First-principles data

Formula & Symmetry & System & Method & Remark & Result \\
\hline
NiAl & #221 & random distribution of Cu on the Ni sublattice, c = 6.1/100 per lattice site, or 12% relative to Ni sites only, static ions, directional average & r2SCAN + Kubo-Greenwood on PBEsol geometries & - & residual (zero-temperature) resistivity 4.1 uOhm cm; ρ_res/c (c = defect concentration) 0.67 μΩ cm per % of sites \\
RhAl & Pm-3m & randomly placed F atoms on Rh sites, 11.8 per 100 lattice sites, or 24% of the Rh sites, atoms at rest, averaged over directions & PBEsol + Kubo-Greenwood & the lattice partly rebuilt itself on relaxing & residual (zero-temperature) resistivity 172 uOhm cm; ρ_res/c (c = defect concentration) 15 μΩ cm per % of sites \\
amorphous LaSi2 & - & melt-quenched, atoms at rest & r2SCAN + Kubo-Greenwood on PBEsol geometries & this method missed its lab check on glasses; such Si-rich glasses come out far too low; a learned potential made the glass & ρ(T → 0) 264 uOhm cm \\
amorphous solid Ti72Al18O10 & - & static configuration from a melt quench & LDA + Kubo-Greenwood on PBEsol geometries & the same calculation in r2SCAN missed its lab check on glasses; a learned potential made the glass & ρ(T → 0) 185 uOhm cm \\
Rh & #225 & random distribution of Cl on the Rh sublattice, 2.9 defects per 100 lattice sites, static lattice, directionally averaged & LDA + Kubo-Greenwood on PBEsol geometries & - & residual (zero-temperature) resistivity 11.8 uOhm cm; ρ_res/c (c = defect concentration) 4.1 μΩ cm per % of sites \\
Al & #225 & random distribution of W on the Al sublattice, 5.8 defects per 100 lattice sites, static lattice, directionally averaged & PBEsol + Kubo-Greenwood & - & residual (zero-temperature) resistivity 42.8 uOhm cm; ρ_res/c (c = defect concentration) 7.4 μΩ cm per % of sites \\
NiSi & #62 & random distribution of F on the Si sublattice, c = 3.1/100 per lattice site, or 6% relative to Si sites only, static ions, directional average & LDA + Kubo-Greenwood on PBEsol geometries & a cell changed shape, which a film might not allow & residual (zero-temperature) resistivity 82.6 uOhm cm; ρ_res/c (c = defect concentration) 26 μΩ cm per % of sites \\
amorphous solid Ta48Si12C40 & - & static configuration from a melt quench & r2SCAN + Kubo-Greenwood on PBEsol geometries & this method missed its lab check on glasses; some light atoms bonded to each other; a learned potential made the glass & ρ(T → 0) 215 uOhm cm \\
Co2Si & #62 & vacancies created by randomly removing Co atoms, defect site fraction 12.0/100 overall, 18% on Co sites, FM initial guess, static ions, mean over x, y and z, σ = σ_↑ + σ_↓ & LDA + Kubo-Greenwood on PBEsol geometries & may be somewhat high, as the method gives the perfect crystal a resistivity too; spin mixing could raise it; the host has few or slow carriers, so it may be off severalfold; any ferromagnetism of this host is weak, and may not be real; a cell changed shape, which a film might not allow & residual (zero-temperature) resistivity 174 uOhm cm; ρ_res/c (c = defect concentration) 15 μΩ cm per % of sites \\
amorphous solid Mo36Si24N40 & - & static configuration from a melt quench & r2SCAN + Kubo-Greenwood on PBEsol geometries & this method missed its lab check on glasses; the true value may be far higher, owing to localization; glasses richer in Si come out far too low; quenched so fast that a real film may be bonded otherwise; a learned potential made the glass & ρ(T → 0) 410 uOhm cm \\
TiSi2 & Fddd & randomly placed Al atoms on Si sites, 6.2 per 100 lattice sites, or 9% of the Si sites, atoms at rest, averaged over directions & r2SCAN + Kubo-Greenwood on PBEsol geometries & - & residual (zero-temperature) resistivity 16.1 uOhm cm; ρ_res/c (c = defect concentration) 2.6 μΩ cm per % of sites \\
amorphous Ru50Zr50 & - & melt-quenched, atoms at rest & LDA + Kubo-Greenwood on PBEsol geometries & the same calculation in r2SCAN missed its lab check on glasses; a learned potential made the glass & ρ(T → 0) 154 uOhm cm \\
CuAl & #12 & random distribution of N on the Cu sublattice, c = 6.0/100 per lattice site, or 12% relative to Cu sites only, static ions, directional average & PBEsol + Kubo-Greenwood & the lattice partly rebuilt itself on relaxing & residual (zero-temperature) resistivity 96.5 uOhm cm; ρ_res/c (c = defect concentration) 16 μΩ cm per % of sites \\
Mo & Im-3m & randomly placed Br atoms on Mo sites, 6.0 per 100 lattice sites, atoms at rest, averaged over directions & LDA + Kubo-Greenwood on PBEsol geometries & - & residual (zero-temperature) resistivity 48.9 uOhm cm; ρ_res/c (c = defect concentration) 8.2 μΩ cm per % of sites \\
Ni5Al3 & #65 & vacancies created by randomly removing Al atoms, defect site fraction 6.2/100 overall, 17% on Al sites, FM initial guess, static ions, mean over x, y and z, σ = σ_↑ + σ_↓ & LDA + Kubo-Greenwood on PBEsol geometries & spin mixing could raise it & residual (zero-temperature) resistivity 73.9 uOhm cm; ρ_res/c (c = defect concentration) 12 μΩ cm per % of sites \\
Ta & Im-3m & randomly placed W atoms on Ta sites, 12.0 per 100 lattice sites, atoms at rest, averaged over directions & r2SCAN + Kubo-Greenwood on PBEsol geometries & - & residual (zero-temperature) resistivity 4.7 uOhm cm; ρ_res/c (c = defect concentration) 0.39 μΩ cm per % of sites \\
Cu & #225 & random distribution of Mn on the Cu sublattice, 2.9 per 100 host sites, ferromagnetic initial configuration, static lattice, directionally averaged, two-current model & PBEsol + Kubo-Greenwood & over 15% unsure, as the sampled cells differ; spin mixing could raise it severalfold; functionals differ widely on it; from only two cells & residual (zero-temperature) resistivity 2.0 uOhm cm; ρ_res/c (c = defect concentration) 0.69 μΩ cm per % of sites \\
amorphous Ti48B12N40 & - & melt-quenched, atoms at rest & r2SCAN + Kubo-Greenwood on PBEsol geometries & this method missed its lab check on glasses; some light atoms bonded to each other; a learned potential made the glass & ρ(T → 0) 280 uOhm cm \\
amorphous solid Ti36Al54N10 & - & static configuration from a melt quench & r2SCAN + Kubo-Greenwood on PBEsol geometries & this method missed its lab check on glasses; a learned potential made the glass & ρ(T → 0) 184 uOhm cm \\
NiSi2 & #225 & random distribution of Pt on the Ni sublattice, c = 12.1/100 per lattice site, or 36% relative to Ni sites only, static ions, directional average & r2SCAN + Kubo-Greenwood on PBEsol geometries & - & residual (zero-temperature) resistivity 44.3 uOhm cm; ρ_res/c (c = defect concentration) 3.7 μΩ cm per % of sites \\
CoSi2 & #225 & random distribution of Ar on the Co sublattice, c = 2.9/100 per lattice site, or 9% relative to Co sites only, static ions, directional average & r2SCAN + Kubo-Greenwood on PBEsol geometries & many defects may have changed form on relaxing & residual (zero-temperature) resistivity 91.5 uOhm cm; ρ_res/c (c = defect concentration) 32 μΩ cm per % of sites \\
amorphous Ir35Ti65 & - & melt-quenched, atoms at rest & r2SCAN + Kubo-Greenwood on PBEsol geometries & this method missed its lab check on glasses; a learned potential made the glass & ρ(T → 0) 183 uOhm cm \\
W & #229 & random distribution of Zr on the W sublattice, 6.0 defects per 100 lattice sites, static lattice, directionally averaged & LDA + Kubo-Greenwood on PBEsol geometries & the extrapolation to zero broadening is over 20% unsure; spin-orbit coupling, which is left out, would probably raise it & residual (zero-temperature) resistivity 8.0 uOhm cm; ρ_res/c (c = defect concentration) 1.3 μΩ cm per % of sites \\
Ru & #194 & random distribution of As on the Ru sublattice, 12.0 defects per 100 lattice sites, static lattice, directionally averaged & r2SCAN + Kubo-Greenwood on PBEsol geometries & - & residual (zero-temperature) resistivity 82.4 uOhm cm; ρ_res/c (c = defect concentration) 6.9 μΩ cm per % of sites \\
amorphous solid Ti36Al24O40 & - & static configuration from a melt quench & r2SCAN + Kubo-Greenwood on PBEsol geometries & this method missed its lab check on glasses; the true value may be far higher, owing to localization; its elements have begun to separate, so it may depend on the cell's size; not fully relaxed; a learned potential made the glass & ρ(T → 0) 417 uOhm cm \\
amorphous Mo72Si18O10 & - & melt-quenched, atoms at rest & r2SCAN + Kubo-Greenwood on PBEsol geometries & this method missed its lab check on glasses; a learned potential made the glass & ρ(T → 0) 155 uOhm cm \\
Al3Y & #194 & random distribution of Y on the Al sublattice, c = 6.2/100 per lattice site, or 8% relative to Al sites only, static ions, directional average & r2SCAN + Kubo-Greenwood on PBEsol geometries & - & residual (zero-temperature) resistivity 122 uOhm cm; ρ_res/c (c = defect concentration) 20 μΩ cm per % of sites \\
amorphous solid Ta72Si18N10 & - & static configuration from a melt quench & r2SCAN + Kubo-Greenwood on PBEsol geometries & this method missed its lab check on glasses; quenched so fast that a real film may be bonded otherwise; a learned potential made the glass & ρ(T → 0) 189 uOhm cm \\
CuAl2 & #140 & random distribution of Si on the Al sublattice, c = 6.2/100 per lattice site, or 9% relative to Al sites only, static ions, directional average & LDA + Kubo-Greenwood on PBEsol geometries & - & residual (zero-temperature) resistivity 7.4 uOhm cm; ρ_res/c (c = defect concentration) 1.2 μΩ cm per % of sites \\
amorphous solid Ti48Si12O40 & - & static configuration from a melt quench & r2SCAN + Kubo-Greenwood on PBEsol geometries & this method missed its lab check on glasses; the true value may be far higher, owing to localization; a learned potential made the glass & ρ(T → 0) 334 uOhm cm \\
Ti5Si3 & #193 & vacancies created by randomly removing Ti atoms, defect site fraction 6.2/100 overall, 10% on Ti sites, FM initial guess, static ions, mean over x, y and z, σ = σ_↑ + σ_↓ & PBEsol + Kubo-Greenwood & spin mixing could raise it; the host has few or slow carriers, so it may be off severalfold; relaxed without spin & residual (zero-temperature) resistivity 246 uOhm cm; ρ_res/c (c = defect concentration) 39 μΩ cm per % of sites \\
Al3Sc & Pm-3m & randomly placed interstitial B atoms, 2.9 per 100 lattice sites, atoms at rest, averaged over directions & r2SCAN + Kubo-Greenwood on PBEsol geometries & not checked against measurements & residual (zero-temperature) resistivity 25.4 uOhm cm; ρ_res/c (c = defect concentration) 8.8 μΩ cm per % of sites \\